{"formula": "Ge3STe2", "sg": "P1", "case": "V_{Te} (q = 0) center (site 1 of 4), 48-atom supercell, referenced to the pure elements", "xc": "DFT-PBEsol", "ΔE_f [eV]": 1.25}
{"formula": "LaCuAlSi2", "sg": "I-4m2", "case": "La_{Al} (q = 0) center, 25-atom supercell, referenced to the pure elements", "xc": "SG4", "remark": "doubtful: it includes the strain energy of another functional's geometry", "ΔE_f [eV]": 1.55}